First-principles data

| Formula | Symmetry | Theory | Remark | Mean carrier speed at the Fermi energy [10⁵ m/s] |
|---|---|---|---|---|
| Y2PdAg | P4/mmm, tetragonal | PBEsol | - | 5.573 |
| Ti3Si | Pm-3m, cubic | LDA | doubtful | 2.193 |